SevenNet-0 (machine-learned potential) run on InPb(010) surface (C2/m, monoclinic), t_film = 13.7 Å finished: surface energy = 0.22 J/m²
r²SCAN run on W4Mo (C2/m), (110) surface, 4.2 Å film (remark: doubtful: it includes the strain energy of another functional's geometry) finished: surface energy = 3.52 J/m²